| crystal | space group | system | method | remark | result | expt. |
|---|---|---|---|---|---|---|
| Ta3W2Ru | P4/mmm | (110) surface, 4.5 Å film | HSEsol | - | vacuum work function 4.64 eV | - |
| Ti6BP2 | P-62m | neutral Ti vacancy (12-fold site), 27-atom cell, from the pure elements | r2SCAN+D3(BJ)-ATM | - | formation energy 3.71 eV | - |
| monoclinic Ba2In3Bi2(100) slab | C2/m, no. 12 | 5.8 Å film | DFT-r2SCAN | doubtful: the k-mesh, or the interpolation on it, may be too coarse | vacuum work function 3.15 eV | - |
| orthorhombic InAl4As3Sb2(010) slab | Imm2, no. 44 | 8.4 Å film | PET-OMAD-S (machine-learned potential) | - | E_surf 0.63 J/m2 | - |
| monoclinic TiNb3Al8 | Cm, no. 8 | - | DFT-r2SCAN | - | calculated electronic band gap 0.00 eV | - |
| MgPd4In3 | I4/mmm | neutral Mg vacancy, 32-atom cell | DFT-r2SCAN | - | average outward displacement of the defect's nearest neighbors 0.007 angstrom; largest displacement of a host atom 0.090 angstrom | - |
| trigonal KCrS2 (potassium chromium disulfide) | P-3m1, no. 164 | - | DFT-HSE06 | - | highest spin magnetic moment among all atomic sites 2.945 Bohr magnetons | KCrS2 (R-3m): ordered moment = 3.04 μB (for Cr, powder neutron diffraction) |
| hexagonal NaBC(11-20) slab | P63/mmc, no. 194 | 5.6 Å film | DFT-r2SCAN | - | valence band maximum below the vacuum level 2.97 eV | - |
| pyrite iridium oxide | - | Se_Ir, 12.5% Se | DFT-PBEsol | - | D(E) averaged from about 0.4 eV below to about 0.4 eV above E_F 0.563 states/eV per atom | - |
| CaP2O4H4 | C2/c | F substituting for O (2-fold site), 1 in 16 | r2SCAN+D3(BJ) | - | unit-cell parameter a 15.08 angstrom; lattice constant b 5.641 angstrom; c 6.463 angstrom; d_avg (doped site to nearest atom) 1.887 angstrom; relative change in volume per atom 0.045 % | - |
| hexagonal Y2RuFe3(10-10) slab | P63/mmc, no. 194 | 4.4 Å film | DFT-r2SCAN | - | vacuum work function 2.84 eV | - |
| orthorhombic CaF2 (calcium fluoride) | Pnma, no. 62 | Ga_Ca, 1 in 8 | DFT-HSE06 | - | unit-cell parameter a 5.972 angstrom; lattice constant b 3.613 angstrom; c 7.062 angstrom; ⟨d⟩ from the doped site to its 7 NNs 2.380 angstrom; relative change in volume per atom 1.055 % | - |
| monoclinic BaP3 | P21/c, no. 14 | K_Ba, 1 in 8 | DFT-PBEsol | - | energy of substitution 2.19 eV | - |
| Zr3Rh2PdAl3 | P31m | Mn substituting for Rh, 1 in 6 | DFT-PBEsol | - | D(E) averaged from about 0.4 eV below to about 0.4 eV above E_F 0.556 states/eV per atom | - |
| MnP-type palladium monosilicide | - | In_Pd, 1 in 16 | DFT-r2SCAN | - | unit-cell parameter a 5.603 angstrom; lattice constant b 3.494 angstrom; c 6.174 angstrom; ⟨d⟩ from the doped site to its 10 NNs 2.783 angstrom; relative change in volume per atom 2.382 % | - |
| stannite-type CuMn2InSe4 | I-42m | neutral Mn vacancy, 32-atom cell, from the pure elements | N12 | doubtful: it includes the strain energy of another functional's geometry | formation energy 1.24 eV | - |